First-principles data

- BaPdGe2 (space group Pmmn): r²SCAN elastic constant (C44) 34.4 GPa, elastic constant (C55) 4.5 GPa, elastic constant (C66) 43.0 GPa
- O3-NaRhO2: r2SCAN with spin–orbit coupling valence spin splitting 0.00 meV, valence spin splitting coefficient α 0.00 eV Å, conduction spin splitting 0.00 meV, conduction spin splitting coefficient α 0.00 eV Å